Calculated properties

| compound | space group | method | result | experiment |
|---|---|---|---|---|
| TiO2 | R32 | LDA | calculated minimum direct band gap 3.702 eV | TiO2 (anatase, I41/amd): smallest direct gap = 3.5 eV |
| Fe3CoB4 | Pm | SevenNet-0 (machine-learned potential) | atomic volume 7.9 A^3/atom | - |